Computed values

Calculations on an O vacancy plus N close to the interface between amorphous SiO2 and β-phase Ga2O3(-201) (1.0 Å into the β-Ga2O3 from interface 1) with HSE06 hybrid DFT (remark: one site in one model; the passivant doesn't stay bonded at the defect; this method missed its lab check) yield an a_iso (14N, atom with the most spin, q = +4) of 16.2 MHz. With HSE06 hybrid DFT, we obtain for an O vacancy with 2 N in place of 2 O beside it near the interface of amorphous ZrO2 on amorphous Al2O3 (0.1 Å into the amorphous Al2O3 from interface 1) (remark: one site in one model; involves a charge at which two N have bonded as N2 or its anion; this method missed its lab check) an a_iso (14N, atom with the most spin, q = +3) of 22.8 MHz. With HSE06 hybrid DFT, we obtain for an O vacancy with added N near the interface of monoclinic HfO2(001) on amorphous SiO2 (5.9 Å into the monoclinic HfO2 from interface 1) (remark: one site in one model; this method missed its lab check) an a_iso (14N, atom with the most spin, q = +4) of 35.1 MHz. Calculations on a V_O–N complex near the Al2O3/Al0.25Ga0.75N(0001) interface (1.1 Å into the amorphous Al2O3 from interface 2, the N face, (000-1), of Al0.25Ga0.75N against Al2O3) with HSE06 hybrid DFT (remark: one site in one model; this method missed its lab check) yield an a_iso (14N, atom with the most spin, q = 0) of 26.6 MHz. Calculations on an N vacancy with 2 F atoms added near the interface between Si3N4 and the polar faces of GaN (1.4 Å into the amorphous Si3N4 from interface 2, the N face, (000-1), of GaN against Si3N4) with HSE06 hybrid DFT (remark: one site in one model; this method missed its lab check) yield an a_iso (14N, atom with the most spin, q = 0) of 35.6 MHz. With HSE06 hybrid DFT, we obtain for V_O–N complex near the a-HfO2/a-Al2O3 interface (0.1 Å into the amorphous Al2O3 from interface 1) (remark: one site in one model; the defect moves or rebonds away from this site; its depth differs with its charge; this method missed its lab check) an a_iso (14N, atom with the most spin, q = +4) of 53.5 MHz. With HSE06 hybrid DFT, we obtain for a Ga vacancy with added 2 H near the interface of Al2SiO5 on GaN(0001) (3.5 Å into the GaN from interface 1, the Ga face, (0001), of GaN against Al2SiO5) (remark: one site in one model; this method missed its lab check) an a_iso (14N, atom with the most spin, q = +4) of 17.3 MHz. Calculations on N on O's site near the interface of Al2O3 on GaN(0001) (1.1 Å into the amorphous Al2O3 from interface 1, the Ga face, (0001), of GaN against Al2O3, at a site bonded to 2 Al + 1 Ga) with HSE06 hybrid DFT (remark: one site in one model; its depth differs with its charge; this method missed its lab check) yield an a_iso (14N, atom with the most spin, q = +2) of 36.3 MHz. Calculations on a gallium vacancy near the interface of HfO2 with the (0001) surface of GaN (6.1 Å into the GaN from interface 1, the Ga face, (0001), of GaN against HfO2, at a site bonded to 4 N) with HSE06 hybrid DFT (remark: one site in one model; the defect moves or rebonds away from this site; this method missed its lab check) yield an a_iso (14N, atom with the most spin, q = +2) of 66.8 MHz.